First-principles data

compound & symmetry & case & method & result \\
\hline
tetragonal Zr3MoRu2 & No. 123 & - & TM & mean density of states in a window of roughly ±0.2 eV centred on EF 0.696 states/eV per atom \\
tetragonal YCuAu2 & No. 139 & at the lattice parameters of YPtAu2 & GGA-PBEsol & mean density of states in a window of roughly ±0.2 eV centred on EF 0.560 states/eV per atom; average Fermi velocity 4.374 10⁵ m/s; orientationally averaged unscreened plasma frequency 4.561 eV; bare in-plane plasma frequency ωp,ab 5.050 eV; intraband plasma energy for polarisation parallel to the c axis 3.379 eV; mean ρ0 × λ over crystal directions 12.93 10⁻¹⁶ Ω m² \\